First-principles data

GeSi₃C₃Sn (P3m1, #156), Ga substituting for Ge, sublattice concentration 1/4 | PBE (remark: doubtful) | DOS within ~0.4 eV of EF: 0.137 states/eV per atom
TaWAs2 (Pmm2), Nb substituting for Ta, 25% Nb | PBEsol | DOS within ~0.4 eV of EF: 0.408 states/eV per atom
HfZrSe₂Te₂ (P3̄m1, #164), neutral Zr-on-Hf antisite defect, 24 atoms per supercell | optB88-vdW | DOS within ~0.4 eV of EF: 0.253 states/eV per atom
4H-Cu (P63/mmc) | rSCAN | DOS within ~0.4 eV of EF: 0.281 states/eV per atom
HfMoN₂ (P6̄, #174), Zr substituting for Hf (3-fold site), dopant: Zr, 11.1% | r2SCAN | DOS within ~0.4 eV of EF: 0.187 states/eV per atom
Y₂PtZn (P4/mmm, #123), Ga substituting for Zn, dopant: Ga, 10% | PBE | DOS within ~0.4 eV of EF: 0.612 states/eV per atom
Ti3HfCN3 (R3m), Nb substituting for Ti (site 1 of 3), under +4.5% of biaxial strain in the (0001) plane, 1 in 12 | PBEsol | DOS within ~0.4 eV of EF: 0.369 states/eV per atom
HfMoS₃Te (P3m1, #156) | LDA (remark: doubtful) | DOS within ~0.4 eV of EF: 0.248 states/eV per atom
Cu₂SeBr (R3m, #160), Cl substituting for Br, dopant: Cl, 25% | r2SCAN | DOS within ~0.4 eV of EF: 0.536 states/eV per atom
Si₃C (P3m1, #156), neutral Si-site vacancy (site 1 of 9), 36 atoms per supercell | GFN1-xTB (tight binding) | DOS within ~0.4 eV of EF: 0.272 states/eV per atom
NbWS₄ (P6̄m2, #187), Ta substituting for Nb, sublattice concentration 1/4 | r2SCAN+rVV10 | DOS within ~0.4 eV of EF: 0.310 states/eV per atom
HfSeTe, two-dimensional structure | PBE (remark: doubtful) | DOS within ~0.4 eV of EF: 0.184 states/eV per atom
Cu₃Au₅ (I4/mmm, #139) | PW91 | DOS within ~0.4 eV of EF: 0.276 states/eV per atom
InAl3C3 (P-6m2), Pb substituting for In, 1 in 4 | LDA | DOS within ~0.4 eV of EF: 0.273 states/eV per atom
Zr₆FeTe₂ (P31m, #157), Br substituting for Te, sublattice concentration 1/6 | rev-vdW-DF2 | DOS within ~0.4 eV of EF: 0.888 states/eV per atom
ordered Mo₀.₂₅W₀.₇₅Te₂ (Pm, #6), neutral W-site vacancy (site 1 of 3), 24 atoms per supercell | PBE+D3(BJ) | DOS within ~0.4 eV of EF: 0.463 states/eV per atom
A15 V3Si (Pm-3n) | LDA | DOS within ~0.4 eV of EF: 1.286 states/eV per atom
ScCd₃ (P6₃/mmc, #194), Ta substituting for Sc, sublattice concentration 1/6 | PBE | DOS within ~0.4 eV of EF: 0.582 states/eV per atom
iron thiogallate (FeGa₂S₄), Sb substituting for Fe in a sheet, sublattice concentration 1/4 | PBEsol | DOS within ~0.4 eV of EF: 0.382 states/eV per atom | spin polarization near EF: -69.23 % | total spin magnetic moment of the cell: 11.01 Bohr magnetons | largest on-site spin moment: 3.034 Bohr magnetons
IrPtO₄ (P3̄m1, #164), ε_biaxial = -1.6%, strain plane (0001) | LDA | DOS within ~0.4 eV of EF: 0.365 states/eV per atom
W₂MoN₃ (P6̄m2, #187), Sb substituting for W, sublattice concentration 1/8 | PBEsol | DOS within ~0.4 eV of EF: 0.317 states/eV per atom
BaSr₃Cu₂O₆ (C2, #5) | PBE | DOS within ~0.4 eV of EF: 0.134 states/eV per atom
Pt₂Co₅Ni (Immm, #71) | PBEsol | DOS within ~0.4 eV of EF: 1.137 states/eV per atom | spin polarization near EF: -59.96 % | largest on-site spin moment: 1.835 Bohr magnetons | ΔH_mix relative to PtNi₃ (Cmmm) and PtCo₃ (Cmmm): -4.684 meV atom⁻¹
MoSi₂C₃ (P3m1, #156) | r2SCAN | DOS within ~0.4 eV of EF: 0.259 states/eV per atom